Computed values

LAK on r2SCAN geometries run on InGaZnO₄ with an amorphous structure, O vacancy (charge +1; the missing O was bonded to 1 Ga and 2 Zn; nearest metals Zn at 1.8 Å, Ga at 1.8 Å, Zn at 2.3 Å, Zn at 2.6 Å and Zn at 3.2 Å) (remark: not checked against measurements; a learned potential made the glass; it may ionize in a larger cell; this form is never the stable one in HSE06) finished: rms EPR linewidth ΔB_rms (whole pattern, In, Ga and H hyperfine structure) = 30.1 mT, RMS field spread σB of the whole In, Ga and H EPR hyperfine pattern about its center of gravity (largest single-nucleus contribution excluded) = 7.4 mT, participation ratio P of the spin distribution (~170-atom cell, whole cell = 1) = 0.054
PBEsol on r2SCAN+rVV10 geometries run on MFM capacitor at V = 0 (film: Pca21 Hf₀.₅Zr₀.₅O₂ (001), both electrodes: Mo (110)), 8 cation planes thick, ordered alloy, bcc Mo strained to fit the film, abrupt single-domain model, polarization counted from cubic fluorite, with 1/2 O added for each outermost cation at its top interface (remark: not checked against measurements; such voltages were far off in lab checks, mostly with the wrong sign) finished: built-in bias Vbi (TE minus BE electron barrier, D = 0) = -0.03 V
r2SCAN+rVV10//rev-vdW-DF2 run on atomic I adsorbed on Al-terminated θ-CuAl2(001) precovered with 8.2 Cl per nm², 1.46 nm² cell (remark: the same calculation in rev-vdW-DF2 missed its lab check on clean surfaces; the surface itself rearranges; the layer rearranges into a higher form than its reference, and a lower one may exist) finished: adsorption energy ΔE_ads (exothermic negative) = -2.02 eV, adsorption energy difference from the bare surface (positive if weaker) = 0.96 eV
HSE06-D3//r2SCAN+rVV10 run on H₂ on clean MgO(100), coverage 0.71 per nm², intact finished: adsorbate binding energy Eb (more negative = stronger binding) = -0.12 eV
scalar-relativistic r2SCAN run on single gas-phase pair of neutral Li and Au atoms, lowest electronic state found, spin-unrestricted finished: expectation value of the S² operator with the atoms 0.9 Å apart = 0.00, expectation value of the S² operator with the atoms 1 Å apart = 0.00, expectation value of the S² operator with the atoms 1.1 Å apart = 0.00, expectation value of the S² operator with the atoms 1.2 Å apart = 0.00, expectation value of the S² operator with the atoms 1.3 Å apart = 0.00, expectation value of the S² operator with the atoms 1.4 Å apart = 0.00
ωB97M-V//ωB97X-D3(BJ) run on the gas-phase dissociative electron attachment e⁻ + Zr(OMe)3(SMe) → Zr(OMe)3 + SMe⁻ (remark: not checked against measurements) finished: thermodynamic threshold energy at 0 K = 1.83 eV
PBEsol (partly with r2SCAN force constants) + T-matrix and Boltzmann transport run on 3C-SiC (space group F-43m), vacancy on C's site, charge +2, no free-carrier scattering (remark: the same calculation in r2SCAN missed its lab check on dopants that give free carriers; the defect's scattering is probably a little low; may not be converged in the phonon mesh; from a small supercell, whose images affect the defect strongly; a lower structure may have been missed; this charge state may not be the stable one) finished: defect concentration at which κ_latt(300 K) is 10% below its defect-free value = 3.3e+18 per cm³, defect concentration at which κ_latt(300 K) is 50% below its defect-free value = 6.4e+19 per cm³
r2SCAN+rVV10 run on lutetium-doped Hf₀.₅Zr₀.₅O₂ in the polar Pca2_1 phase, Lu on 18.8% of cation sites with compensating V_O on 4.69% of O sites, stress-free, one quasi-random Hf13Zr13Lu6O61 cell (remark: the polar phase is strongly distorted) finished: density = 8.434 g/cc, effective polar optical phonon frequency = 282 cm-1
r2SCAN+rVV10 with spin–orbit coupling run on Pt substitutional at the W site of freestanding single-layer 2H-WSe₂ (remark: such values missed their lab check) finished: (2−/1−) thermodynamic transition level above the valence band edge = 1.82 eV, (2−/1−) thermodynamic transition level below the conduction band edge = -0.41 eV, Fermi-level position of the -1/-2 charge-state transition, with the vacuum level as zero = -3.27 eV
HSE06 run on SrPdGa3 (space group Cmcm), r2SCAN structure, axes c < a < b finished: G/A (ballistic) across (001) = 0.367 ×10¹⁵ S/m², G/A (ballistic) across (100) = 0.337 ×10¹⁵ S/m², G/A (ballistic) across (010) = 0.278 ×10¹⁵ S/m², G/A (ballistic) across (110) = 0.332 ×10¹⁵ S/m², G/A (ballistic) across (101) = 0.351 ×10¹⁵ S/m², G/A (ballistic) across (011) = 0.355 ×10¹⁵ S/m²
ωB97M-V/SMD//B3LYP-D4 with 12 explicit outer waters run on aqueous [Hf(C2H4NO2)(OH)3(H2O)2], pentagonal bipyramidal, singlet, ligand bound by 1 O on N and 1 carbonyl O, protonated at amide N; ligand, in any protonation state: acetohydroxamate finished: total charge on the outer waters from IAO population analysis = -0.24 e
PBEsol on HSE06 geometries run on bixbyite In₂O₃ (space group Ia-3), N_O, charge 0, spin 1/2, about C1 symmetry, nucleus: In with 5 O at 2.17 to 2.21 Å and 1 N at 2.19 Å, 2.19 Å from the atom with the most spin finished: indium-115 quadrupole coupling constant eQV_zz/h = 171 MHz, Voronoi atomic spin population ρ = -0.003 electrons
RPBE//PBE0-D3(BJ) run on gas-phase reaction Ir(acac)3 → Ir(acac)2 + acac, acac: acetylacetonate (remark: not checked against measurements) finished: ΔHr(T = 298 K) = 226.7 kJ mol⁻¹
HSE06 run on zincblende GaP, v_Ga, charge -2, spin 1/2, about C3v symmetry, nucleus: Ga with 4 P at 2.36 to 2.37 Å, 4.5 Å from the atom with the most spin, mean of 3 alike finished: Voronoi atomic spin population ρ = -0.001 electrons, spin-up minus spin-down s occupation in the atom's PAW sphere = -0.001 electrons, local p-channel spin population (PAW-sphere projection) = -0.002 electrons, integrated d spin density inside the atomic PAW sphere = 0.001 electrons
PBEsol run on B2 NiAl (space group Pm-3m), Pd on Al's site (remark: not checked against measurements) finished: elastic dipole P, with Pij = P δij (positive for expansion of the host) = 2.1 eV
HISS run on F on O's site in amorphous Ga-Zn oxide (Ga:Zn = 1:2), at an O site originally bonded to Ga at 1.83 Å, Ga at 1.85 Å, Zn at 1.99 Å (remark: a learned potential made the glass; not checked against measurements; one site in one model) finished: V_O filling energy per ½F₂ (charge 0 vacant, +1 occupied, εF at the CBM, negative if energy is released) = -3.84 eV, V_O filling energy per ½F₂ (charge +2 vacant, +1 occupied, εF at the CBM, negative if energy is released) = -6.16 eV
PBE0-D3(BJ) run on gas-phase reaction [GaMe2Cl]2 → 2 GaMe2Cl finished: dissociation enthalpy at 298 K = 107.7 kJ mol⁻¹, ΔS_rxn at 298 K and 1 bar = 181 J/(mol K)
B3LYP-D4/C-PCM run on third transition state in the aqueous cleavage of the P-O bond of PO(OH)2-OPO(OH)2 (a cluster model of phosphosilicate glass) by HF with H3O⁺, 3 further explicit waters, etchant at 1 mol/L, its parts already together, associative path; at this point: P-O breaks and H transfer finished: P-O bond distance (bond to the leaving group) = 2.147 Å, imaginary frequency (absolute value) = 147 cm-1
detailed balance with unit sticking on r2SCAN+rVV10//rev-vdW-DF2 run on MoOBr₄/Mo(110) (remark: the same calculation in rev-vdW-DF2 missed its lab check on binding energies; some starts fell apart, so it may be short-lived) finished: base-10 logarithm of the desorption rate constant in s⁻¹ at 200 °C = -58.6, base-10 logarithm of the desorption rate constant in s⁻¹ at 300 °C = -45.4, base-10 logarithm of the desorption rate constant in s⁻¹ at 400 °C = -36.1
PBE0-D3(BJ)//ωB97X-D3(BJ) run on the gas-phase dissociation MoClBr2 → MoClBr + Br (remark: not checked against measurements) finished: D_0 = 3.34 eV
HSE06 run on wurtzite BeO (space group P6₃mc), Sb_Be, with the pure elements as reservoirs (remark: not checked against measurements) finished: defect formation energy with EF halfway between the VBM and CBM = 11.20 eV, stable charge state q at midgap EF = 1 e, defect formation energy at the valence band maximum (q = +3) = 0.54 eV, defect formation energy at the valence band maximum (q = +2) = 3.38 eV, defect formation energy at the valence band maximum (q = +1) = 6.42 eV, defect formation energy at the valence band maximum (q = 0) = 12.32 eV
DD-r2SCAN run on α-quartz SiO₂ (space group P3₂21), Fᵢ-Hᵢ, net spin 1 μB at charge +1 and 0 μB at charge 0, in a metastable form at charge 0 finished: ΔQ (+1/0) = 2.25 amu^½ Å, largest shift in atomic position between the relaxed +1 and 0 charge states = 0.19 Å
r2SCAN+rVV10//rev-vdW-DF2 run on HN(CH₃)₂(a) → CH₃NHCH₂(a) + H(a) on the Co(0001) facet (remark: the same calculation in rev-vdW-DF2 missed its lab check) finished: Ea from the adsorbed reactant = 0.96 eV, transition-state energy relative to the gas-phase reactant = -0.28 eV
scalar-relativistic r2SCAN run on single gas-phase pair of neutral Fe and Hg atoms, lowest electronic state found finished: E_HOMO at R = 0.35 Å = -4.39 eV, E_HOMO at R = 0.4 Å = -4.85 eV, E_HOMO at R = 0.45 Å = -5.00 eV, E_HOMO at R = 0.5 Å = -5.23 eV, E_HOMO at R = 0.6 Å = -5.44 eV, E_HOMO at R = 0.7 Å = -4.90 eV